| formula | space group | case | functional | incompressibility [GPa] |
|---|---|---|---|---|
| hexagonal TiAgGa | #194 | - | PBEsol | 126 |
| cubic Ta<sub>7</sub>Ni | #229 | - | PBEsol | 209 |
| trigonal GeSi<sub>4</sub>C<sub>5</sub> | #156 | at the lattice parameters of SnSi<sub>4</sub>C<sub>5</sub> | PET-MAD-S 1.6 (machine-learned potential) | 159 |
| tetragonal RuPtPdNi<sub>5</sub> | #123 | - | PET-OMat-S (machine-learned potential) | 189 |
| tetragonal Nb<sub>8</sub>Fe | #139 | - | PBEsol | 193 |
| tetragonal CrIr<sub>4</sub> | #87 | - | MACE-MPA-0 (machine-learned potential) | 362 |
| orthorhombic Hf<sub>2</sub>Pt<sub>3</sub>Ru<sub>3</sub> | #47 | - | MACE-MPA-0 (machine-learned potential) | 232 |
| monoclinic TaV<sub>5</sub>O<sub>12</sub> | #12 | - | PET-OMat-S (machine-learned potential) | 224 |